First-principles data

Within r²SCAN, an In atom (bonded to 6 O at 2.06 to 2.30 Å) in InGaZnO₄ in a low-density amorphous state at 5.53 g/cm³ (defect-free, quenched sample 8) (remark: such values missed their lab check, which had only other elements; a learned potential made the glass) is found to have a ¹¹⁵In quadrupole coupling C_Q (eQV_zz/h) of -204 MHz and a η (EFG) of 0.69.